compound & space group & case & functional & remark & defect formation energy [eV] \\
\hline
Cd$_7$HgS$_7$Se & R3m, no. 160 & neutral cadmium vacancy defect (site 7 of 7), relative to the pure elements, supercell of 48 atoms & DFT-LDA & doubtful: it includes the strain energy of another functional's geometry & 4.2 \\
Hf$_5$N$_4$O$_6$Zr & Cm, no. 8 & neutral hafnium vacancy defect (site 4 of 5), relative to the pure elements, supercell of 32 atoms & DFT (r2SCAN) & doubtful & 14.0 \\
AsBeGeP & I2$_1$2$_1$2$_1$, no. 24 & neutral beryllium-on-arsenic antisite, relative to the pure elements, supercell of 64 atoms & SOGGA & doubtful: it includes the strain energy of another functional's geometry & 3.0 \\
Br$_6$HgRbSc & P312, no. 149 & neutral bromine vacancy defect, relative to the pure elements, supercell of 27 atoms & DFT-LDA & doubtful: it includes the strain energy of another functional's geometry & 3.2 \\
GeSi$_6$Sn$_5$ & Cm, no. 8 & neutral germanium-on-tin antisite (site 3 of 5), relative to the pure elements, supercell of 36 atoms & DFT (PBEsol) & - & -0.2 \\
AuC$_2$Nb$_4$Zn & P-6m2, no. 187 & neutral native carbon interstitial, relative to the pure elements, supercell of 32 atoms & r2SCAN+rVV10+SOC & doubtful: it includes the strain energy of another functional's geometry & 1.0 \\
Cu$_2$Mg$_3$P$_4$Zn$_2$ & P-3m1, no. 164 & neutral copper-on-zinc antisite, relative to the pure elements, supercell of 33 atoms & r2SCAN+D3(BJ)-ATM & - & 0.0 \\
C$_2$GeSi$_3$ & C222, no. 21 & neutral carbon vacancy defect (site 2 of 3), relative to the pure elements, supercell of 24 atoms & optB88-vdW & doubtful: it includes the strain energy of another functional's geometry & 0.5 \\
AlCuIrMg & F-43m, no. 216 & neutral iridium-on-copper antisite, relative to the pure elements, supercell of 32 atoms & vdW-DF-C09 & doubtful: it includes the strain energy of another functional's geometry & -1.0 \\
Si$_2$Ti$_2$W & P4/mbm, no. 127 & neutral tungsten vacancy defect, relative to the pure elements, supercell of 30 atoms & SevenNet-0 (machine-learned potential) & - & 1.7 \\
PbS$_2$Sn & R-3m, no. 166 & neutral sulfur-on-tin antisite, relative to the pure elements, supercell of 32 atoms & DFT (r2SCAN) & - & 1.7 \\
GeSn & P-6m2, no. 187 & neutral tin-on-germanium antisite (site 1 of 3), 36-atom supercell, Ge-rich conditions & DFT (r2SCAN) & - & 0.0 \\
Se$_5$Te$_2$Zn$_7$ & R3m, no. 160 & neutral lithium interstitial defect, relative to the pure elements, supercell of 42 atoms & mBEEF & doubtful: it includes the strain energy of another functional's geometry & 0.7 \\
AlCu$_4$Hf & F-43m, no. 216 & neutral hafnium-on-copper antisite, relative to the pure elements, supercell of 48 atoms & DFT-LDA & doubtful: it includes the strain energy of another functional's geometry & 1.2 \\
Cd$_2$MgS$_3$ & Cm, no. 8 & neutral sulfur vacancy defect (site 1 of 6), relative to the pure elements, supercell of 36 atoms & LAK & doubtful: it includes the strain energy of another functional's geometry & 4.1 \\
AuCa$_2$Pd$_3$ & R-3m, no. 166 & neutral calcium vacancy defect, relative to the pure elements, supercell of 24 atoms & hybrid DFT (HSE06) & doubtful: it includes the strain energy of another functional's geometry & 1.7 \\
Ga2SSe2 & I41md & neutral S vacancy, 30-atom cell, from the pure elements & AM05 & doubtful: it includes the strain energy of another functional's geometry & 2.3 \\
Al$_2$Ga$_3$InP$_6$ & Pmm2, no. 25 & neutral phosphorus vacancy defect (site 6 of 6), relative to the pure elements, supercell of 24 atoms & PET-OMat-S (machine-learned potential) & - & 3.3 \\
AgCu2VSe4 & P-42m & neutral Ag vacancy, 32-atom cell, from the pure elements & SevenNet-0 (machine-learned potential) & - & 0.2 \\
Ge$_5$NiPt$_4$Ti$_5$ & Cm, no. 8 & neutral germanium vacancy defect (site 2 of 5), relative to the pure elements, supercell of 45 atoms & AM05 & doubtful: it includes the strain energy of another functional's geometry & 4.3 \\
AuInPtSr & R3m, no. 160 & neutral platinum vacancy defect, relative to the pure elements, supercell of 32 atoms & PET-OMat-S (machine-learned potential) & - & 0.9 \\
W3MoRu12 & Pmm2 & neutral Ru-on-W antisite (site 1 of 3), 32-atom cell, from the pure elements & r2SCAN+SOC & doubtful: it includes the strain energy of another functional's geometry & 0.0 \\
AlAs$_5$B$_2$Ga$_2$ & R3m, no. 160 & neutral arsenic vacancy defect (next to 3 Al and 1 Ga), relative to the pure elements, supercell of 30 atoms & r2SCAN+D3(BJ) & doubtful: it includes the strain energy of another functional's geometry & 3.1 \\
GeSi$_5$ & P6$_3$mc, no. 186 & neutral silicon vacancy defect (site 4 of 5), 48-atom supercell, Ge-rich conditions & hybrid DFT (HSE06) & doubtful: the cell, or its vacuum, may be too small for this result & 3.1 \\
HfO$_4$Sn & I-4m2, no. 119 & neutral oxygen vacancy defect (next to 1 Hf and 2 Sn), relative to the pure elements, supercell of 30 atoms & DFT (r2SCAN) & - & 4.8 \\
CaYIr4 & F-43m & neutral B interstitial, 24-atom cell, from the pure elements & AM05 & doubtful: it includes the strain energy of another functional's geometry & 1.3 \\
Au$_2$BaMg$_2$ & I4/mmm, no. 139 & neutral native gold interstitial, relative to the pure elements, supercell of 25 atoms & r2SCAN-L & doubtful: it includes the strain energy of another functional's geometry & 0.8 \\
NbCoAl5 & P4/mmm & neutral Al vacancy (12-fold site), 28-atom cell, from the pure elements & DFT (r2SCAN) & - & 1.0 \\
Al$_5$PdY$_3$ & P31m, no. 157 & neutral yttrium-on-aluminum antisite (9-fold site), relative to the pure elements, supercell of 27 atoms & TPSS & doubtful: it includes the strain energy of another functional's geometry & 3.0 \\
Y3Pt2Zn9 & C2/m & neutral Y vacancy (next to 4 Pt and 12 Zn), 28-atom cell, from the pure elements & DFT (PBEsol) & doubtful: it relaxed to a cell whose proportions differ from the given one's by over 8% & 3.1 \\
Cd$_2$MgSe$_4$Zn & Pm, no. 6 & neutral zinc vacancy defect, relative to the pure elements, supercell of 32 atoms & r2SCAN+D3(BJ) & - & 4.0 \\
Ge$_{11}$Si$_4$Sn & P1, no. 1 & neutral germanium vacancy defect (site 7 of 11), relative to the pure elements, supercell of 32 atoms & DFT-LDA & doubtful: it includes the strain energy of another functional's geometry & 2.7 \\